Calculated properties

According to SevenNet-l3i5 (machine-learned potential), rhombohedral ordered Hf0.4Zr0.6O2 (space group R-3m) ((0001) in-plane biaxial strain of +3%) has a V/N of 11.5 Å³/atom.